reaction dmap* + NH3* → Hdmap* + NH2* on Cu(111), Hdmap: 1-dimethylamino-2-propanol, dmap: 1-dimethylamino-2-propoxide by harmonic transition-state theory on RPBE//rev-vdW-DF2 -> log10 of the forward rate constant in s⁻¹ (200 °C, per site at unit coverages) 3.7, log10 of the forward rate constant in s⁻¹ (300 °C, per site at unit coverages) 5.1, log10 of the forward rate constant in s⁻¹ (400 °C, per site at unit coverages) 6.1, log10 of the backward rate constant in s⁻¹ (300 °C, per site at unit coverages) 10.0
reaction TiCpCl* → Ti(Cp)* + Cl* on Si-terminated TiSi(210) (axes b < c < a) by harmonic transition-state theory on optB88-vdW//rev-vdW-DF2 (remark: the same calculation in rev-vdW-DF2 missed its lab check on barriers) -> log10 of the forward rate constant in s⁻¹ (200 °C) 3.8, log10 of the forward rate constant in s⁻¹ (300 °C) 5.6, log10 of the forward rate constant in s⁻¹ (400 °C) 6.8, log10 of the backward rate constant in s⁻¹ (300 °C, per site at unit coverages) 13.1
CCHCHCHCHC* dissociation to CCHCHCCHC* + H* at the (10-11) surface of ruthenium by harmonic transition-state theory on RPBE//rev-vdW-DF2 -> log10 of the forward rate constant in s⁻¹ (200 °C) 11.3, log10 of the forward rate constant in s⁻¹ (300 °C) 11.7, log10 of the forward rate constant in s⁻¹ (400 °C) 11.9, log10 of the backward rate constant in s⁻¹ (300 °C, per site at unit coverages) 6.8
PH* + * → H* + P* on Al/Rh-terminated RhAl(110), with * a surface site by harmonic transition-state theory on optB88-vdW//rev-vdW-DF2 (remark: the same calculation in rev-vdW-DF2 missed its lab check on barriers) -> log10 of the forward rate constant in s⁻¹ (200 °C) 10.9, log10 of the forward rate constant in s⁻¹ (300 °C) 11.4, log10 of the forward rate constant in s⁻¹ (400 °C) 11.7, log10 of the backward rate constant in s⁻¹ (300 °C, per site at unit coverages) 9.3